hexagonal magnesium boron nitride, Se_B defect, 1 in every 8 substituted | PBEsol | total spin magnetic moment of the cell 1 μB | largest on-site spin moment 0.171 μB
Mg₆CdZnS₈ in P4/mmm, No. 123, Bi_S defect (next to 6 Mg), 1 in every 16 substituted | LDA (remark: doubtful) | total spin magnetic moment of the cell 0.258 μB | largest on-site spin moment 0.109 μB
GaAl₅As₆ in P4̄m2, No. 115, Ge_Ga defect, 1 in every 4 substituted | r2SCAN (remark: doubtful) | total spin magnetic moment of the cell 0.111 μB | largest on-site spin moment 0.019 μB
LiVN₂ in I4̄2d, No. 122, Sn_V defect, 1 in every 10 substituted | AM05 | total spin magnetic moment of the cell 0.946 μB | largest on-site spin moment 0.065 μB